DFT results

We ran r2SCAN+D3(BJ)-ATM+SOC on ThLi₂Br₂I₄ (C2/m) and found that its formation energy is -1.71 eV atom⁻¹. When NaLiSe (R$\bar{3}$m) is calculated with DFT (PBEsol), the electron band mass is 0.24 mₑ. We ran DFT (PBEsol) on Pt$_2$CuGa (Fm$\bar{3}$m) and found that its DOS within ~0.2 eV of E$_F$ is 0.469 states/eV per atom, its average v$_F$ is 6.282 10⁵ m/s, its polarization-averaged intraband plasma energy is 6.692 eV and its ⟨ρλ⟩ (orientational average) is 8.384 10⁻¹⁶ Ω m². In experiments on MoSe2 (layer-type, P63/mmc), the band gap is 1.1 eV. When molybdenum diselenide (P4$_2$/mnm) is calculated with WC, the calculated E$_g$ is 0.00 eV. We ran r2SCAN meta-GGA on CsRb$_2$MgBr$_5$ (Immm) (biaxially strained by -1.5% in the (100) plane) and found that its V/N is 36.5 Å3/atom. When NaAlPH (P63mc) is calculated with DFT (PBEsol), the formation energy is -0.46 eV atom⁻¹. We ran HSE06 hybrid DFT on W$_3$SiGe$_5$ (C2) and found that its formation energy is 0.09 eV atom⁻¹. We ran optB88-vdW on Hf$_2$ZrTe$_5$Se (Cm) and found that its DOS within ~0.4 eV of E$_F$ is 0.251 states/eV per atom. We ran DFT (PBEsol) on AgInSTe (I2$_1$2$_1$2$_1$) and found that its formation energy is -0.30 eV atom⁻¹. We ran r2SCAN+D3(BJ) on ZnIn$_2$SiN$_4$ (I$\bar{4}$2m) and found that its ε$_s$ is 11.2. We ran HSE06 hybrid DFT on HfSnSe$_4$ (Cmmm) and found that its DOS within ~0.2 eV of E$_F$ is 0.077 states/eV per atom. When InGa$_3$AlSb$_5$ (R3m) (biaxially strained by -2% in the (0001) plane) is calculated with PET-OMat-S (machine-learned potential), the V/N is 30.4 Å3/atom. When NbTa$_2$C$_2$ (R$\bar{3}$m) is calculated with r2SCAN meta-GGA, the DOS within ~0.2 eV of E$_F$ is 0.300 states/eV per atom, the polarization-averaged intraband plasma energy is 5.233 eV, the ab-plane unscreened plasma frequency is 4.608 eV, the ħω_p,c is 6.299 eV, the ⟨ρλ⟩ (orientational average) is 13.04 10⁻¹⁶ Ω m² and the product of resistivity and electron mean free path in the ab plane is 16.00 10⁻¹⁶ Ω m². When AuPdIn (C2/m) is calculated with DFT-LDA, the DOS within ~0.2 eV of E$_F$ is 0.377 states/eV per atom. When YMoO$_4$ (C2/c) is calculated with HSE06 hybrid DFT, the V/N is 12.1 Å3/atom. When Ir$_2$AlSi (Fm$\bar{3}$m) is calculated with HSE06 hybrid DFT, the V/N is 13.2 Å3/atom.